Q: What does r2SCAN meta-GGA give for Y2AuB2 (Cmmm)?
A: The ε_1 at 633 nm is -3.6 and the ε″(633 nm) is 7.0.